At the r2SCAN meta-GGA level, rhombohedral Cd2Mg3S3Se2 (space group R3m) shows a mass density of 3.654 g/cm³, a mean nearest-neighbour distance of 2.485 angstrom, a lattice constant a of 4.153 angstrom, a cell length c of 50.39 angstrom and an average nearest-neighbor distance at the 4-coordinate Mg site of 2.509 angstrom. At the DFT (PBE) level, NiAl (space group P213) shows a mass density of 5.747 g/cm³, a mean nearest-neighbour distance of 2.415 angstrom, a lattice constant a of 4.626 angstrom and an average nearest-neighbor distance at the 7-coordinate Ni site of 2.479 angstrom. As measured, NiAl (Pm-3m) has a density of 5.86 g/cm³. According to r2SCAN meta-GGA, tetragonal Cu3S2 (space group P4mm) has a mass density of 5.592 g/cm³, a mean nearest-neighbour distance of 2.294 angstrom, a lattice constant a of 3.701 angstrom, a cell length c of 5.523 angstrom and a mean distance between the S site and its first-shell neighbors of 2.437 angstrom. According to DFT (PBE), tetragonal Na2Hg (space group I4/mcm) has a mass density of 4.469 g/cm³, a mean nearest-neighbour distance of 3.223 angstrom, a lattice constant a of 7.575 angstrom, a cell length c of 6.387 angstrom and an average nearest-neighbor distance at the 10-coordinate Hg site of 3.229 angstrom. At the DFT (PBEsol) level, Mg2SSe (space group Cm) shows a mass density of 2.732 g/cm³, a mean nearest-neighbour distance of 2.480 angstrom, a lattice constant a of 15.00 angstrom, a length of lattice vector b of 4.123 angstrom, a cell length c of 7.134 angstrom and a conventional-cell β of 118.4 degrees. According to DFT (PBEsol), tetragonal MnP4 (space group I4/mmm) (started as Immm) (remark: not the ground state) has a mass density of 4.174 g/cm³, a mean nearest-neighbour distance of 2.209 angstrom, a lattice constant a of 5.361 angstrom, a cell length c of 4.950 angstrom and a d_min(Mn–any atom) of 2.209 angstrom. Experimentally, MnP4 (monoclinic, eight-layer stacking variant, C2/c) has a density of 4.09 g/cm³ (directly measured density). According to DFT (PBEsol), cubic InN has a mass density of 6.929 g/cm³, a mean nearest-neighbour distance of 2.156 angstrom, a lattice constant a of 4.980 angstrom and a d_min(In–any atom) of 2.156 angstrom. Experiment gives InN (F-43m) a density of 6.97 g/cm³ (cubic, X-ray) and a = 4.98 Å (3C, 298 K). According to r2SCAN meta-GGA, triclinic Nb2AsP (space group P1) has a mass density of 7.234 g/cm³, a mean nearest-neighbour distance of 2.553 angstrom, a lattice constant a of 6.277 angstrom, a length of lattice vector b of 6.774 angstrom and a cell length c of 6.816 angstrom. According to DFT (PBEsol), tetragonal Ba2Sb (space group I4/mmm) has a mass density of 5.268 g/cm³, a mean nearest-neighbour distance of 3.531 angstrom, a lattice constant a of 5.153 angstrom, a cell length c of 18.82 angstrom and a mean distance between the Ba site and its first-shell neighbors of 3.886 angstrom. In experiments on Ba2Sb (I4/mmm), the density is 5.23 g/cm³ (La2Sb type, X-ray diffraction) and a = 5.22, c = 18.46 Å (La2Sb type, X-ray diffraction). At the DFT (PBE) level, rhombohedral SnPb6SeTe6 (space group R3m) shows a mass density of 7.645 g/cm³, a mean nearest-neighbour distance of 3.223 angstrom, a lattice constant a of 4.590 angstrom and a cell length c of 78.80 angstrom. According to r2SCAN meta-GGA, cubic LaB6 (space group Pm-3m) (+1.5% uniaxial strain along [001]) has a mass density of 4.662 g/cm³, a mean nearest-neighbour distance of 1.868 angstrom, a shortest La–X distance (X in the first shell) of 3.054 angstrom, a distance from La to its farthest first-shell neighbor of 3.072 angstrom and an average Poisson strain of -0.060 %. As measured, unstrained LaB6 (cubic, Pm-3m) has a density of 4.76 g/cm³ (298 K). According to DFT (PBE), orthorhombic Pb2ScTaO6 (space group Amm2) has a mass density of 8.586 g/cm³, a mean nearest-neighbour distance of 2.057 angstrom, a lattice constant a of 8.183 angstrom, a length of lattice vector b of 5.849 angstrom, a cell length c of 5.950 angstrom and an average nearest-neighbor distance at the 6-coordinate Sc site of 2.119 angstrom.